Calculated properties

## InNiGe in No. 12
r2SCAN results
magnetic moment per atom: 0.00 μ_B/atom

## VFeRuGe in F-43m
r2SCAN results
magnetic moment per atom: 0.00 μ_B/atom

## Pd2S in Pmma
r2SCAN+rVV10 results
magnetic moment per atom: 0.00 μ_B/atom

## MgZr2SnO6 in Ibca
r2SCAN+rVV10 results
magnetic moment per atom: 0.00 μ_B/atom

## NaNbO3 (sodium metaniobate) in No. 80
r2SCAN results
magnetic moment per atom: 0.00 μ_B/atom

## Nb2Tc in I4/mmm
r2SCAN results
magnetic moment per atom: 0.00 μ_B/atom

## MoNbZrN5 in No. 4
r2SCAN results
magnetic moment per atom: 0.00 μ_B/atom

## NbNi2Si in No. 166
r2SCAN results
magnetic moment per atom: 0.32 μ_B/atom

## SnGaV2 in No. 129
r2SCAN results
magnetic moment per atom: 0.00 μ_B/atom

## CrMnGd2O6 in No. 14
r2SCAN+U results
magnetic moment per atom: 0.70 μ_B/atom

## RuNF2 in No. 51
r2SCAN+rVV10 results
magnetic moment per atom: 0.00 μ_B/atom

## TiPt2SiS6 in No. 194
r2SCAN+rVV10 results
remark: the magnetic order is undecided
magnetic moment per atom: 0.04 μ_B/atom

## Pt3Mo2 in No. 71
r2SCAN results
magnetic moment per atom: 0.00 μ_B/atom

## Sc3BiTe6 in No. 26
r2SCAN+rVV10 results
magnetic moment per atom: 0.00 μ_B/atom

## Zn4PF5 in No. 63
r2SCAN+rVV10 results
magnetic moment per atom: 0.00 μ_B/atom

## Ti2GeO5 in No. 147
r2SCAN+U results
magnetic moment per atom: 0.00 μ_B/atom

## NiLu2O4 in No. 55
r2SCAN+U results
magnetic moment per atom: 0.00 μ_B/atom

## Zr2Lu2O7 in No. 38
r2SCAN results
magnetic moment per atom: 0.00 μ_B/atom

## Y13Gd3O24 in No. 1
r2SCAN results
remark: the magnetic order is undecided
magnetic moment per atom: 0.17 μ_B/atom

## K2CsAs in No. 225
r2SCAN+rVV10 results
magnetic moment per atom: 0.00 μ_B/atom

## Pt2SnVSe6 in Pnnm
r2SCAN+rVV10 results
remark: the magnetic order is undecided
magnetic moment per atom: 0.08 μ_B/atom

## InPtHf in No. 216
r2SCAN results
remark: the magnetic order is undecided
magnetic moment per atom: 0.16 μ_B/atom

## AlSc4N5 in No. 194
r2SCAN results
magnetic moment per atom: 0.00 μ_B/atom

## W3S7 in No. 59
r2SCAN+rVV10 results
magnetic moment per atom: 0.00 μ_B/atom